| compound | symmetry | system | functional | remark | result |
|---|---|---|---|---|---|
| wurtzite GaN | P63mc | In on Ga's site next to Mg on Ga's site, charge -1, Cs symmetry, local vibrational mode: the 2nd highest of 3, in a phonon gap | r2SCAN | its lab check passed, but had no case like this | harmonic isotopic frequency shift on replacing ²⁴Mg with ²⁶Mg at the defect's Mg site -6.2 cm-1 |
| reaction Cu(CH3C(O)CHC(CH2)O)(P(CH3)3)* → Cu(P(CH3)3)* + CH3C(O)CHC(CH2)O* on Al/Cu-terminated η2-CuAl(001) (axes b < c < a) | - | - | harmonic transition-state theory on r2SCAN+rVV10//rev-vdW-DF2 | the same calculation in rev-vdW-DF2 missed its lab check on barriers; a bond is so stretched that an adsorbate may be little more than its pieces | base-10 logarithm of the forward reaction rate constant in s⁻¹ at 200 °C 10.1; base-10 logarithm of the forward reaction rate constant in s⁻¹ at 300 °C 10.5; base-10 logarithm of the forward reaction rate constant in s⁻¹ at 400 °C 10.8 |
| gaseous MoO2FCl | - | name: chlorofluorodioxomolybdenum | G0W0@ωB97X-D3(BJ)//ωB97X-D3(BJ) | not checked against measurements | binding energy of occupied level 1 counted down from the HOMO, degenerate levels counted once 12.5 eV; binding energy of occupied level 2 counted down from the HOMO, degenerate levels counted once 12.7 eV; binding energy of occupied level 3 counted down from the HOMO, degenerate levels counted once 12.8 eV; binding energy of occupied level 4 counted down from the HOMO, degenerate levels counted once 13.4 eV; binding energy of occupied level 5 counted down from the HOMO, degenerate levels counted once 14.0 eV; binding energy of occupied level 6 counted down from the HOMO, degenerate levels counted once 14.4 eV |
| ferroelectric Pca2_1 Hf<sub>0.5</sub>Zr<sub>0.5</sub>O<sub>2</sub>(001) film sandwiched between O-terminated RuO<sub>2</sub>(100) electrodes under short-circuit conditions | - | 8 cation planes thick, ordered alloy, rutile RuO2 strained to fit the film, abrupt single-domain model, polarization counted from cubic fluorite, with 1/2 O removed and 1/2 F added for each outermost cation at its top interface, polarized toward the top interface | TASK on r2SCAN+rVV10 geometries | the same calculation in HSE06 missed its lab check; an electrode reconstructed | Φ<sub>n</sub> (P pointing away from the interface) 4.17 eV; n-type SBH (polarization into the interface) 2.62 eV; Φ<sub>p</sub> (P pointing away from the interface) 1.16 eV; hole Schottky barrier height with polarization pointing toward the interface 2.71 eV |
| NH<sub>2</sub>/Ru(10-10), clean surface | - | coverage 1.09 per nm², intact | RPBE | the same calculation in r2SCAN+rVV10 missed its lab check | E<sub>slab</sub>+ads − E<sub>slab</sub> − E<sub>ads</sub>,free -3.06 eV |
| Si–N bond cleavage by aqueous H<sub>2</sub>F<sub>3</sub>⁻ in the silicon nitride cluster model Si(NHSiH<sub>3</sub>)(NH<sub>2</sub>)<sub>2</sub>-NHSiH<sub>3</sub> | - | 3 further explicit waters, etchant at 1 mol/L, associative path | ωB97M-V/C-PCM//B3LYP-D4 | this method missed its lab check; the change with temperature is unreliable; probably overstates the barrier, as another protonated group would leave first; ωB97M-V's Si-N barriers are far below those from measured etch rates | lg(k/s⁻¹) per bond from Eyring theory at 80 °C and c(etchant) = 1 mol/L 4.9 |
| amorphous Ga-Zn oxide (Ga:Zn = 5:1) | - | O atom (bonded to 2 Ga and 1 Zn at 1.79 to 1.97 Å) (the lower in coupling of 2 such), defect-free, quenched sample 3 | r2SCAN with semicore states | such values missed their lab check; a learned potential made the glass | ¹⁷O QCC (C_Q) 4.72 MHz |
| Ge solute atom at the [1-10]-axis Σ11 symmetric tilt CSL boundary on the (113) plane of fcc Ir | - | one solute atom per 0.86 nm² | RPBE | only its sign in r2SCAN was checked against measurements | Rice-Wang embrittlement energy per solute atom, signed negative for embrittlers and positive for cohesion enhancers, solute not redistributed after cleavage -1.43 eV |
| polar orthorhombic Hf<sub>0.5</sub>Zr<sub>0.5</sub>O<sub>2</sub>(111) thin film (space group Pca2_1) with rhodium (111) top and bottom electrodes shorted together | - | 6 cation planes thick, ordered alloy, fcc Rh strained to fit the film, abrupt single-domain model, polarization counted from cubic fluorite, with 1/2 O removed for each outermost cation at its top interface, polarized away from the top interface | RPBE on r2SCAN+rVV10 geometries | not checked against measurements | out-of-plane electric field E<sub>film</sub> (negative if opposed to the polarization P) 2.2 MV/cm |
| fluorinated (-111)-oriented slab of monoclinic ZrO<sub>2</sub> with 18.0 × 10¹⁴ fluorine atoms per cm² | - | reaction Zr(CH3COO)* + 3 F* → Zr vacancy + ZrF3(CH3COO)(g) at a top Zr atom (originally bonded to 6 F; already out on the surface, 6.4 Å from its lattice site), in a rebuilt form of the surface, 1.33 nm² cell | rev-vdW-DF2//r2SCAN+rVV10 | not checked against measurements; the surface has many rebuilt forms, and lower ones may exist; the surface is metastable, as it has a lower form | energy required for desorption of the etch product 2.56 eV |
| Ni(CO)<sub>4</sub> on the CO-modified NiSi<sub>2</sub>(111) slab (silicon termination, initial CO surface density 5.2 per nm²) | - | 1.15 nm² cell | r2SCAN+rVV10//rev-vdW-DF2 | the same calculation in rev-vdW-DF2 missed its lab check on clean surfaces | chemisorption or physisorption energy (negative if bound) -0.59 eV; ΔE<sub>ads</sub> relative to the clean surface (positive = weaker adsorption) -0.16 eV |
| copper diffusion along the Σ=5 (001) twist boundary of face-centred cubic Rh | - | - | r2SCAN | this method missed its lab check; may depend on the cell's width | ΔE<sub>seg</sub> (reference: most stable solute site in bulk Rh, negative = segregation favored) -0.21 eV |